Computed values

WMoVC3 (P-6) was studied in revTPSS (remark: doubtful: it includes the strain energy of another functional's geometry), where its ΔEf equals -0.23 eV atom⁻¹.